Calculated properties

At the r²SCAN level, PdPt2Se6 in #148 (remark: doubtful: it includes the strain energy of another functional's geometry) shows an excess enthalpy over a mechanical mixture of P-3m1 PdSe2 and P-3m1 PtSe2 of 6.889 meV atom⁻¹.